| Compound | Case | Method | Remark | Arrhenius activation energy for reaction from the adsorbed state (250 °C) [eV] | log10 of the surface reaction rate constant relative to the adsorbed state, k in s⁻¹, T = 250 °C | log k_b (base 10, backward reaction, s⁻¹) at 250 °C | log10 of the reaction probability at 250 °C |
|---|---|---|---|---|---|---|---|
| clean Ru(0001) surface | reaction [C8H17O3P]H* + RuO4 → [C8H17O3P]ORuO2(OH)* at a full inhibitor layer of octylphosphonic acid (bound by OctPO3H2 → PC8H18O3* + ½ H2; 5.7 per nm²), 1.57 nm² cell, gas at 10 Pa | transition-state theory on rev-vdW-DF2//r2SCAN+rVV10 | not checked against measurements; with estimated vibrations | 1.38 | -2.4 | -3.3 | -11.0 |